Al2 La4 O9 (P2_1/c, No. 14)
functional: HSE06
calculated band gap: 5.75 eV

Ac1 Ba8 O27 Ta6 Zn3 (P-31m, No. 162), neutral missing O atom, O-rich
functional: r2SCAN
formation energy: 5.79 eV

Ag1 Cs1 S3 Zr1 (P2_1/m, No. 11)
functional: r2SCAN
volume: 26.4 Å³ per atom

Ga2 S4 Sr1 (Fddd, No. 70)
functional: HSEsol
calculated least direct gap: 3.90 eV
calculated band gap with spin-orbit coupling: 3.88 eV
density: 3.68 g/cm³
experiment: band gap = 4.4 eV (orthorhombic)

As1 Ba6 Mo5 O24 (P-1, No. 2)
functional: r2SCAN+U
remark: the magnetic order is undecided
largest atomic moment: 0.46 μB
magnetisation: 0.02 T
lead of parallel spins over the best other order: 0.0 meV per magnetic atom

Al1 Ga1 Gd1 Lu1 O6 (P2_1, No. 4)
functional: HSE06
volume: 10.6 Å³ per atom

Ca1 Cs2 O4 Si1(101) surface (I-4, No. 82)
functional: r2SCAN
remark: perhaps lowered by a distortion
surface energy: 0.59 J/m²

AcNi5 (P6/mmm)
functional: r2SCAN
volume: 14.6 Å³ per atom

O4 Sb2 Zn1 (P4_2/mbc, No. 135)
functional: HSE06
calculated least direct gap: 3.58 eV

TaAs2 (C2/m)
functional: r2SCAN
bulk modulus: 144 GPa

Co2 Hf1(20-23) surface (P6_3/mmc, No. 194)
functional: r2SCAN
surface energy: 2.50 J/m²

Heusler Co2TiSn(110) surface (Fm-3m, No. 225)
functional: RPBE
remark: on (110), nearest to Co and Ti
barrier to splitting gaseous NH3 in RPBE: 0.14 eV
barrier to splitting adsorbed NH3 in RPBE: 0.90 eV
transition-state energy for splitting NH3 in RPBE: 0.14 eV